Calculated properties

MnI2·2H2O (space group No. 47) was studied in r2SCAN+rVV10, where its computed lowest direct bandgap equals 1.49 eV.